Calculations on rock-salt LuSe(110) (space group Fm-3m, No. 225) (terminated by half a layer of LuSe, with LuSe beneath) with DFT (r2SCAN) yield a work function of 2.6 eV.
Calculations on cubic N8 Ti7 W1(100) (space group Fm-3m, No. 225) (Ti<sub>4</sub>N<sub>4</sub>-terminated, with Ti<sub>3</sub>WN<sub>4</sub> beneath) with DFT (r2SCAN) yield a work function of 2.9 eV.
Calculations on orthorhombic B4 Rh8 Zn5(110) (space group Cmmm, No. 65) (Zn-terminated, with Rh beneath) with DFT (r2SCAN) yield a work function of 4.4 eV.
With DFT (r2SCAN), we obtain for orthorhombic Al4 Ba7 Ge9(131) (space group Fmm2, No. 42) (Ba-terminated, with Ba and BaAlGe beneath) a work function of 2.3 eV.
Calculations on tetragonal Ag4 In1 Sc5(100) (space group P4/mmm, No. 123) (Ag<sub>4</sub>In-terminated, with 5 Sc beneath) with DFT (r2SCAN) yield a work function of 4.2 eV.
With DFT (r2SCAN), we obtain for hexagonal B2 La1 Ru3(10-10) (space group P6/mmm, No. 191) (terminated by half a layer of LaRu, with B beneath) a work function of 2.6 eV.
Calculations on tetragonal Au1 Hf1(101) (space group P4/nmm, No. 129) (Hf-terminated, with Hf beneath) with DFT (r2SCAN) yield a work function of 3.7 eV.
With DFT (r2SCAN), we obtain for CaBe2Ge2-type HoIr<sub>2</sub>Si<sub>2</sub>(001) (terminated by half a layer of Ho, with Ir beneath) a work function of 3.1 eV.
Calculations on CsCl-type YbPd(100) (Pd-terminated, with Yb beneath) with DFT (r2SCAN) yield a work function of 4.5 eV.
With DFT (r2SCAN), we obtain for cubic N12 P6 S1 Zn4(211) (space group I-43m, No. 217) (terminated by half a layer of N, with N and 3 Zn beneath) a work function of 6.4 eV.
With DFT (r2SCAN), we obtain for monoclinic B4 Co1 Mn3(100) (space group Pm, No. 6) (terminated by half a layer of MnB, with MnB and MnB beneath) a work function of 4.5 eV.
With DFT (r2SCAN), we obtain for tetragonal Al2 Sc1 Y1(100) (space group P4/mmm, No. 123) (terminated by half a layer of Al, with YSc beneath) a work function of 3.9 eV.
Calculations on rhombohedral Ag3 Bi1 Ca4(0001) (space group R-3m, No. 166) (terminated by half a layer of Ag, with Ca beneath) with DFT (r2SCAN) yield a work function of 2.9 eV.
Calculations on cubic Ga1 Mn1 Rh2(100) (space group Fm-3m, No. 225) (MnGa-terminated, with 2 Rh beneath) with DFT (r2SCAN) yield a work function of 2.9 eV.
Calculations on the (001) surface of Ba2GaSnAs (space group P21/m) (ending in Ba over Sn) with r2SCAN+rVV10 yield a work function of 2.2 eV.
With DFT (r2SCAN), we obtain for orthorhombic Ca1 Cu1 Si3 Sr1(010) (space group Fmmm, No. 69) (SrCa-terminated, with CuSi<sub>3</sub> beneath) a work function of 3.4 eV.
Calculations on tetragonal Th1 Zn4(001) (space group I4/mmm, No. 139) (Th-terminated, with Zn beneath) with DFT (r2SCAN) yield a work function of 2.8 eV.
Calculations on tetragonal O4 Rh1 Sb1(101) (space group I4<sub>1</sub>md, No. 109) (terminated by half a layer of Sb, with O beneath) with DFT (r2SCAN) yield a work function of 5.1 eV.
With DFT (r2SCAN), we obtain for G-phase Hf<sub>6</sub>Co<sub>16</sub>Si<sub>7</sub>(100) (terminated by 4 Co, with Hf<sub>4</sub>Si<sub>3</sub> beneath) a work function of 4.1 eV.
Calculations on triclinic Ag1 Ni1 O8 S2(010) (space group P-1, No. 2) (terminated by O (out of SO), with S (out of SO) and O beneath) with DFT (r2SCAN) yield a work function of 8.5 eV.
With DFT (r2SCAN), we obtain for the (101) surface of L10 FePd (space group P4/mmm) (ending in FePd over FePd) a work function of 4.6 eV.
With DFT (r2SCAN), we obtain for orthorhombic ordered Mg<sub>0.5</sub>Zn<sub>1.5</sub>Ga(011) (space group Immm, No. 71) (Zn-terminated, with Mg beneath) a work function of 4.1 eV.
With r2SCAN+rVV10, we obtain for antiperovskite Sr<sub>3</sub>PbO(100) (space group Pm-3m, No. 221) (terminated by half a layer of Sr<sub>2</sub>O, with SrPb beneath) a work function of 2.0 eV.
Calculations on rhombohedral C1 Ga1 Ta2(10-11) (space group R3m, No. 160) (Ta-terminated, with Ga beneath) with DFT (r2SCAN) yield a work function of 4.0 eV.
With DFT (r2SCAN), we obtain for tetragonal Mo<sub>2</sub>B(110) (space group I4/mcm, No. 140) (Mo-terminated, with 2 B beneath) a work function of 3.7 eV.
Calculations on the (20-1) surface of Sr2InGa2 (space group C2/m) (ending in Sr over SrGa) with DFT (r2SCAN) yield a work function of 2.5 eV.
Calculations on cubic Fe2 Si1 V1(111) (space group Fm-3m, No. 225) (V-terminated, with Fe beneath) with DFT (r2SCAN) yield a work function of 3.5 eV.
With DFT (r2SCAN), we obtain for cubic C1 Zn3 Zr3(100) (space group Fd-3m, No. 227) (terminated by 4 Zr, with Zr beneath) a work function of 3.5 eV.
Calculations on tetragonal Mn3 Nb5(001) (space group P4/mmm, No. 123) (Nb-terminated, with Mn, Nb, Nb, Mn, Nb and Mn beneath) with DFT (r2SCAN) yield a work function of 4.2 eV.
With DFT (r2SCAN), we obtain for the (110) surface of Nb4Co4Si7 (space group I4/mmm) (ending in half a plane of Si over Si) a work function of 4.9 eV.
Calculations on monoclinic Ca5 Si4(001) (space group C2/m, No. 12) (CaSi-terminated, with CaSi and CaSi beneath) with DFT (r2SCAN) yield a work function of 3.2 eV.
Calculations on cubic C1 Ru3 Sc1(100) (space group Pm-3m, No. 221) (ScRu-terminated, with Ru<sub>2</sub>C beneath) with DFT (r2SCAN) yield a work function of 4.3 eV.